formula  space group  system  method  remark  result
AgAl5  P3m1  Cu substituting for Ag (site 2 of 2), 1 in 8  HSE06  -  DOS within ~0.4 eV of E_F 0.325 states/eV per atom
ScNi5Ga7  C2  neutral Ga vacancy (next to 7 Ga, 6 Ni and 1 Sc), 26-atom cell  OFR2  doubtful: the average over energy may be far from the value at the Fermi level itself, and can even change the other way  DOS within ~0.4 eV of E_F 0.456 states/eV per atom
TiCo6Al5  Cmmm, no. 65  neutral missing Al atom (V_Al) (site 3 of 3), supercell size: 36 atoms  HSE06  -  DOS within ~0.4 eV of E_F 0.252 states/eV per atom
Nb4WCr3N4  P4mm, no. 99  neutral missing Cr atom (V_Cr) (site 3 of 3), supercell size: 48 atoms  HSE06  -  DOS within ~0.4 eV of E_F 0.270 states/eV per atom
Ti3Cu2O  P4_132, no. 213  -  LDA  -  DOS within ~0.4 eV of E_F 0.960 states/eV per atom
Ba2Nb5O9  P4/mmm, no. 123  W substituting for Nb (W_Nb) (5-fold site), on 1 of 10 sublattice sites  r2SCAN+SOC  doubtful  DOS within ~0.4 eV of E_F 0.203 states/eV per atom
Sr4BiP2  I-42d, no. 122  -  HSE06  -  DOS within ~0.4 eV of E_F 0.628 states/eV per atom; Voigt–Reuss–Hill shear modulus 10.91 GPa; Young's modulus E in the Hill approximation 29.51 GPa; C11 60.81 GPa; C12 23.39 GPa; C13 12.81 GPa
Mn4RhCo3  I4/mmm, no. 139  -  LDA  -  DOS within ~0.4 eV of E_F 0.940 states/eV per atom; spin polarization near E_F 55.69 %; maximum site-projected spin moment 2.746 μ_B